Computed values

Formula  Space group  Case  Method  Remark  Result
charge-compensated Sc-doped HfO₂, space group Pbcn (No. 60), 6.25% cation-site doping, 1.56% of O sites vacant  -  epitaxial constraint: polar phase (001), biaxial strain -1%, orientation of lowest energy for this phase, 1 SQS, Hf₃₀Sc₂O₆₃  r²SCAN+rVV10  not checked against measurements  shortest axis of the pseudocubic unit cell 4.969 Å; b_pc (a_pc ≤ b_pc ≤ c_pc) 5.172 Å; longest pseudocubic axis 5.630 Å
wurtzite AlN  -  complex formed by a native nitrogen interstitial and a native nitrogen interstitial, charge 0, C1 symmetry, local vibrational mode: the 3rd highest of 3  r2SCAN meta-GGA  -  fraction of the mode's kinetic energy on one of the two N atoms of the defect 0.41; fraction of the mode's kinetic energy on one N atom 1.39 Å from the defect N atom 0.38; proportion of the vibrational mode's kinetic energy carried by the other atom of the defect's N pair 0.11; inclination to the c axis of the motion of one atom of the defect's nitrogen pair 88 deg
amorphous In-Zn oxide (In:Zn = 2:1)  -  Zn atom (bonded to 5 O at 1.95 to 2.36 Å), defect-free, quenched sample 5  LAK on r²SCAN geometries  such values missed their lab check; a learned potential made the glass  C_Q(⁶⁷Zn) -16.2 MHz
bare Ir(111)  -  reacted SiH2(NMe2)2 (split into C4H12N2Si (on Ir) and 2 × H (on Ir)), coverage 0.98 per nm²  r²SCAN on r²SCAN+rVV10 geometries  other products may be lower  Φ_(surface+adsorbate) 4.10 eV
the Pd adatom on Si-terminated MnP-type PdSi(001)  -  ideal cut, lowest-energy termination  r2SCAN meta-GGA  this method missed its lab check on pure metals' adatoms; its lowest form is 2 × Si vacancy plus 2 × Si adatom plus Pd adatom; a lower path may exist; a lower form of the defect may exist; may depend on the cell's size; this ideal face wouldn't be stable in equilibrium  migration energy barrier in the [010] direction 1.27 eV; migration barrier along [010] relative to the lowest metastable state on the path 1.13 eV; relative saddle energy (path ∥ [010], unreconstructed defect taken as zero) 0.67 eV; migration barrier across [010] 1.70 eV; saddle-point energy for migration across [010] relative to the path's lowest metastable state 1.25 eV; energy of the saddle point for diffusion perpendicular to [010] with respect to the unreconstructed defect 1.10 eV
intermediate in the aqueous cleavage of the Si-O bond of Si(OH)3-OH by F⁻  -  1 further explicit water, etchant at 1 mol/L, associative path; at this point: adduct  ωB97M-V/SMD//B3LYP-D4  -  Si(central)–O(leaving) Wiberg index 0.55; central Si atomic charge (IAO) 1.90 e; partial charge on the leaving oxygen from intrinsic atomic orbital analysis -0.92 e; new-bond Si–F Wiberg index 0.45
4H-SiC  P6₃mc, hexagonal  complex formed by the oxygen interstitial and a silicon-on-carbon antisite defect, 4H polytype, charge -1, spin 1/2, on the hexagonal site of C, about Cs symmetry, nucleus: C with 4 Si at 1.88 to 1.89 Å, 3.22 Å from the atom with the most spin  DD-PBE0 on HSE06 geometries  this charge is never the stable one  ¹³C Fermi contact term a 29.5 MHz; b(¹³C) (where A∥ = a + 2b) 4.18 MHz; net unpaired spin inside the atomic Voronoi polyhedron 0.047 electrons
(100)-oriented LiF surface  -  reaction Li* + F* + PEt3(g) → Li vacancy + LiF(PEt3)(g) at a top Li atom (originally bonded to 5 F), 1.18 nm² slab cell  ωB97M-V//r²SCAN+rVV10  not checked against measurements  overall reaction energy per atom removed 3.32 eV